Within r²SCAN+rVV10, monoclinic MoTe2(001) grown on cubic ZnRh2O4(111) (remark: this method failed a lab check: work of separation) is found to have a work of separation per unit area of 1.29 J/m^2.

Within r²SCAN+rVV10 with HSE06 band edges, a film of tetragonal CrO2(110) on rhombohedral B6As(10-11) (remark: this method failed a lab check: a barrier's change between two metals on one substrate) is found to have an n-type Schottky barrier height of 1.92 eV and a p-type Schottky barrier height of 1.47 eV.

SrGeSe2 [Pnma, #62] was studied in HSE06, where its computed E_g^dir equals 1.26 eV and its computed E_g^SOC equals 1.25 eV.

orthorhombic BaPdS2(110) grown on rhombohedral MoS2(0001) was studied in r²SCAN+rVV10, where its work of separation per unit area equals 0.405 J/m^2, its shortest film–substrate distance equals 3.35 angstrom and its dipole-induced potential shift at the interface equals -1.17 eV.

Mo(110) bonded to SrF2(110) (fluorite type) was studied in r²SCAN+rVV10 with HSE06 band edges, where its n-type Schottky barrier height equals 2.91 eV.

Within r²SCAN+rVV10, orthorhombic NiSb2(010) grown on 4H SiC(11-20) is found to have a shortest film–substrate distance of 2.03 angstrom and a dipole-induced potential shift at the interface of -0.577 eV.

orthorhombic GeS(001) grown on orthorhombic BaZnF4(010) was studied in r²SCAN+rVV10, where its work of separation per unit area equals 0.185 J/m^2, its shortest film–substrate distance equals 2.82 angstrom and its dipole-induced potential shift at the interface equals 0.194 eV.

R-3m CdCN2(01-12) on P21 HfZrO4(001) [ferroelectric hafnia (100)], fit 2 was studied in r²SCAN+rVV10, where its work of separation per unit area equals 0.772 J/m^2, its shortest film–substrate distance equals 2.28 angstrom and its dipole-induced potential shift at the interface equals -0.872 eV.

cubic Ca(111) grown on orthorhombic Ca3SiO(110), coincidence cell 3 was studied in r²SCAN+rVV10, where its shortest film–substrate distance equals 2.43 angstrom and its dipole-induced potential shift at the interface equals 0.510 eV.

hexagonal NbN(10-10) grown on rhombohedral InGaZnO4(11-20) was studied in r²SCAN+rVV10 (remark: this method failed a lab check: work of separation), where its work of separation per unit area equals 0.878 J/m^2.

Within r²SCAN+rVV10 with HSE06 band edges, R-3m Bi2Se3(0001) on P4mm BaTiO3(110) is found to have a hole barrier from Bi2Se3 into BaTiO3 of 1.07 eV and an electron barrier from BaTiO3 into Bi2Se3 of -1.99 eV.

Within r²SCAN+rVV10, Pm-3n Nb3Ge(100) on I-4 ZnGa2S4(100) (remark: this method failed a lab check: work of separation) is found to have a work of separation per unit area of 2.70 J/m^2.

Within r²SCAN+rVV10, orthorhombic K2Se3(100) grown on tetragonal CuGaS2(110) is found to have a work of separation per unit area of 0.688 J/m^2, a shortest film–substrate distance of 2.44 angstrom and a dipole-induced potential shift at the interface of -0.944 eV.

the rhombohedral Ba2NF(10-14)/tetragonal SnO2(100) heterointerface was studied in r²SCAN+rVV10 with HSE06 band edges, where its hole barrier from Ba2NF into SnO2 equals 3.21 eV and its electron barrier from SnO2 into Ba2NF equals 2.20 eV.

cubic BaMoO3(110) grown on orthorhombic LaInO3(100) was studied in r²SCAN+rVV10, where its shortest film–substrate distance equals 2.01 angstrom and its dipole-induced potential shift at the interface equals 0.141 eV.

a film of cubic YSe(100) on cubic GaSb(110), coincidence cell 2 was studied in r²SCAN+rVV10 with HSE06 band edges (remark: this method failed a lab check: a barrier's change between two metals on one substrate), where its n-type Schottky barrier height equals 0.706 eV and its p-type Schottky barrier height equals -0.0919 eV.

trigonal Rb2PtC2(10-10) grown on cubic SrO(100) was studied in r²SCAN+rVV10, where its work of separation per unit area equals 0.286 J/m^2, its shortest film–substrate distance equals 2.90 angstrom and its dipole-induced potential shift at the interface equals -0.535 eV.

Within r²SCAN+rVV10 with HSE06 band edges, the tetragonal PbF4(001)/cubic ZnGa2O4(100) heterointerface is found to have a hole barrier from PbF4 into ZnGa2O4 of -2.42 eV and an electron barrier from ZnGa2O4 into PbF4 of -3.08 eV.

trigonal V6C5 was studied in r2SCAN, where its energy released on reaction with solid magnesium equals 0.00 eV per Mg atom and its first-step mass gain due to Mg uptake equals 0.0 %.

F-43m BeTe(110) on Fd-3m Ge(110), fit 2 was studied in r²SCAN+rVV10, where its work of separation per unit area equals 1.10 J/m^2, its shortest film–substrate distance equals 2.27 angstrom and its dipole-induced potential shift at the interface equals -0.163 eV.

the cubic BAs(110)/cubic CsH(100) heterointerface was studied in r²SCAN+rVV10 with HSE06 band edges, where its hole barrier from BAs into CsH equals -0.762 eV and its electron barrier from CsH into BAs equals -2.23 eV.

Within a dielectric-dependent hybrid with spin–orbit coupling, the junction between β-Ga0.75Al1.25O3 and β-Al0.25In0.25Ga1.5O3 (substrate: β-Ga2O3(010)) (remark: this method failed a lab check: barrier for holes) is found to have a hole barrier from β-Ga0.75Al1.25O3 into β-Al0.25In0.25Ga1.5O3 of -0.0544 eV.

Within r²SCAN+rVV10, rhombohedral GeSb2Te4(0001) grown on hexagonal ZnS(10-10) [4H polytype], coincidence cell 3 is found to have a work of separation per unit area of 0.265 J/m^2, a shortest film–substrate distance of 2.82 angstrom and a dipole-induced potential shift at the interface of -0.523 eV.

Cu3Au(111) bonded to La-terminated La2SiO5(010) (X1 oxyorthosilicate type) was studied in r²SCAN+rVV10 with HSE06 band edges, where its n-type Schottky barrier height equals 2.55 eV.

Within r²SCAN+rVV10 with HSE06 band edges, a film of cubic Nb3Au(111) on trigonal Ge2Sb2Te5(0001) (remark: this method failed a lab check: a barrier's change between two metals on one substrate) is found to have an n-type Schottky barrier height of 0.466 eV and a p-type Schottky barrier height of -0.133 eV.

cubic Ge(111) grown on trigonal HfS2(0001) was studied in r²SCAN+rVV10, where its work of separation per unit area equals 0.508 J/m^2, its shortest film–substrate distance equals 2.47 angstrom and its dipole-induced potential shift at the interface equals -0.788 eV.

Within r²SCAN+rVV10, a vertical PtSe2/InSe heterostructure of monolayers is found to have an areal binding energy of 12.9 meV/Å², a d_int of 3.47 angstrom and an interface dipole (ID) of 0.0204 eV.

monoclinic TaON(11-1) grown on cubic RbCaF3(100) was studied in r²SCAN+rVV10, where its work of separation per unit area equals 0.870 J/m^2, its shortest film–substrate distance equals 2.15 angstrom and its dipole-induced potential shift at the interface equals 2.70 eV.

Within r²SCAN+rVV10 with HSE06 band edges, a vertical MoSe2/Sb2Te3 heterostructure of monolayers (remark: this method failed a lab check: barrier for holes) is found to have a hole barrier from Sb2Te3 into MoSe2 of 0.443 eV.

Within r²SCAN+rVV10, P63/mmc Sr(10-10) on F-43m InP(111)A, fit 2 is found to have a shortest film–substrate distance of 2.72 angstrom and a dipole-induced potential shift at the interface of -2.23 eV.

the junction between Ge and Si0.5625Ge0.34375Sn0.09375 (substrate: Si0.5625Ge0.34375Sn0.09375(001)) was studied in HSE06 with spin–orbit coupling, where its hole barrier from Ge into Si0.5625Ge0.34375Sn0.09375 equals 0.377 eV, its computed band gap E_g of Ge equals 0.709 eV and its computed band gap E_g of Si0.5625Ge0.34375Sn0.09375 equals 0.852 eV.

Within r²SCAN+rVV10, P-421m BaSe3(001) on Fd-3m La2Zr2O7(110) is found to have a work of separation per unit area of 0.346 J/m^2, a shortest film–substrate distance of 2.45 angstrom and a dipole-induced potential shift at the interface of 0.993 eV.